Formula	Symmetry	Case	Theory	Remark	Ionization energy [eV]
SnGe₃S₂Se₂	Pm, no. 6	ultrathin sheet, 2 layers	rVV10	doubtful	5.00
ZrS₃	-	ultrathin sheet	PBEsol	-	5.93